Calculated properties

formula	space group	case	theory	remark	surface energy σ [J/m2]
orthorhombic SrZnGa₂Sn (1 0 0)	Imm2	4.5 Å thin film	PET-OMat-S (machine-learned potential)	-	0.50
tetragonal Hf₄NbC₅ (1 0 0)	I4/m	14.5 Å thin film	r2SCAN+SOC	doubtful: it includes the strain energy of another functional's geometry	2.57
tetragonal Mg₂ZnN₂ (1 0 0)	I4/mmm	6.3 Å thin film	DFT (PBEsol)	-	1.61
Hg2ZnS3	Cmc21	(100) surface, 12.1 Å film	rMS-RPBEl	doubtful: it includes the strain energy of another functional's geometry	0.04
tetragonal Hf₃TaFe₄ (1 1 0)	P4/mmm	8.7 Å thin film	DFT (r2SCAN)	-	2.26
PtAuAg2	Pmm2	(110) surface, 6.9 Å film	MACE-MPA-0 (machine-learned potential)	-	0.87
tetragonal ordered MgZr₀.₅Ti₀.₅ (1 1 0)	P4mm	10.5 Å thin film	DFT (PBEsol)	-	1.38
ZnSiO3	Pnc2	(010) surface, 3.6 Å film	rigid-ion Morse (force field)	-	1.54
trigonal HfZr₂C₃ (101̄0)	P3̄m1	14.2 Å thin film	DFT (PBEsol)	-	4.00
C14 TiCr₂ (101̄0)	P6₃/mmc	4.2 Å thin film	DFT (PBEsol)	-	3.14
tetragonal Mo₅Pt₄ (1 1 0)	I4/mmm	11.8 Å thin film	DFT (r2SCAN)	-	2.30
WRh3	I4/mmm	(100) surface, 3.8 Å film	SOGGA	doubtful: it includes the strain energy of another functional's geometry	3.09
monoclinic CaLaAgTe₃ (0 0 1)	P2₁/m	9.5 Å thin film	HSE12s	doubtful: it includes the strain energy of another functional's geometry	0.22
orthorhombic iron tetraboride (FeB₄)	Pnnm	(0 0 1)-oriented surface, 7.5 Å thin film	PET-OMat-S (machine-learned potential)	-	2.53
monoclinic FeIr₂ (1 0 0)	C2/m	9.3 Å thin film	HSE12s	not the ground state; doubtful: it includes the strain energy of another functional's geometry	2.65
monoclinic ZnSb₂ (1 0 0)	P2₁/c	9.8 Å thin film	hybrid DFT (HSE06)	-	0.25